Calculated properties

Within r2SCAN, tetragonal Zr$_2$CuH$_2$ (space group I4/mmm) (using the Zr$_2$PdH$_2$ cell parameters) is found to have a mean nearest-neighbour distance of 2.271 Å and a mean distance between the copper site and the 20 closest atoms of 3.191 Å. Within PET-OMat-S (machine-learned potential), L12 TiNi3 (space group Pm-3m) is found to have a polycrystalline shear modulus in the Voigt-Reuss-Hill approximation of 92.43 GPa, an E$_{VRH}$ of 239.3 GPa, an elastic constant C$_{11}$ of 277.6 GPa, an elastic constant C$_{12}$ of 151.9 GPa, an elastic constant C$_{44}$ of 119.7 GPa and a Poisson's ratio (Hill) of 0.294. L12 Pt$_3$Al (uniaxial strain ε = -2.25% along [111]) was studied in MEAM (force field) (remark: without LO-TO splitting), where its highest phonon wavenumber at q = 0 (without LO–TO splitting) equals 385 cm-1. tetragonal Ca$_4$S$_3$Se (space group P4/mmm) (at p = 0.5 GPa) was studied in LDA, where its atomic volume equals 22.4 Å³/atom. cubic K$_2$NaIrH$_6$ (space group Fm$\bar{3}$m) (biaxially strained by -0.8% in the (110) plane) was studied in r2SCAN, where its minimum optical phonon frequency ω$_{min}$ at the Γ point (imaginary modes negative) equals 129.1 cm-1, its direction-averaged optical dielectric constant equals 3.229 and its directionally averaged long-wavelength refractive index equals 1.797. SrMgZnAl (space group F-43m) (at 1.5 GPa) was studied in r2SCAN+D4, where its computed energy gap equals 0.00 eV. WV2Ru5 (space group Fmm2) was studied in PBEsol, where its bulk modulus B$_0$ equals 292 GPa. Ca3BBiO3 (space group P63/mmc) was studied in SCAN+rVV10, where its atomic volume equals 18.5 Å³/atom. Within PET-OMAD-S (machine-learned potential), hexagonal HfZrSnC (space group P$\bar{6}$m2) is found to have a formation energy of -0.88 eV/atom. Within PBEsol, trigonal Hg$_2$Cd$_4$SeTe$_5$ (space group P3m1) (remark: without LO-TO splitting) is found to have a highest phonon wavenumber at q = 0 (without LO–TO splitting) of 165 cm-1. orthorhombic WMoAl$_2$ (space group Pmmm) was studied in HSE06 (remark: doubtful), where its average Fermi velocity equals 9.424 10⁵ m/s. Within GFN1-xTB (tight binding), tetragonal InGa$_2$Al$_3$P$_6$ (space group P$\bar{4}$m2) is found to have a polycrystalline shear modulus in the Voigt-Reuss-Hill approximation of 34.61 GPa, an E$_{VRH}$ of 89.37 GPa, an elastic constant C$_{11}$ of 123.5 GPa, an elastic constant C$_{12}$ of 35.81 GPa, an elastic constant C$_{13}$ of 55.29 GPa and an elastic constant C$_{33}$ of 102.4 GPa.